First-principles data

bare Cu(111) surface, reaction HexSH → SH* + C6H13* (HexSH = hexanethiol), 0.88 nm² supercell, gas pressure 10 Pa; transition-state theory on r²SCAN+rVV10 (remark: this method missed its lab check on sticking probabilities; crowded by its periodic images; with estimated vibrations); lg(A/s⁻¹) for the forward reaction of the adsorbed reactant, T = 250 °C: 13.3; lg(k/s⁻¹) for the reaction starting from the adsorbed state, 250 °C: 4.8